Calculated properties

We ran PBEsol on the band of the rock of CH3 bonded to N (mixed with the rock of CH3 bonded to C; skeletal bend at N bonded to two C and Hf; the 3rd highest in wavenumber of 3 such; one mode per cell) at the reacting site after the step N-H* + Hf(NEtMe)4 → N-Hf(NEtMe)3* + HNEtMe on AlN(10-10) passivated with one NH2 group on every outermost Al and one H atom on every outermost N (0.9 nm² cell) (remark: the product may have lower forms) and found that its harmonic wavenumber is 541 1/cm.